transition-state theory on rev-vdW-DF2//r²SCAN+rVV10 predicts that tricarbonyl(1,3-cyclohexadiene)ruthenium adsorbed on a full inhibitor layer of bis(dimethylamino)dimethylsilane (bound by SiMe2(NMe2)2 + H* → SiC4H12N* + C2H7N; 2.1 per nm²), less one molecule per cell, on amorphous SiO₂ surface bearing 4.1 OH groups per nm² (1.45 nm² cell, gas at 10 Pa) (remark: not checked against measurements; one patch of a glass that a learned potential made; the reference layer relaxed to a lower form; the slab has a lower form; with estimated vibrations) has a log10 of the equilibrium fractional coverage by the intact molecule, ignoring reactions (250 °C) of -8.9.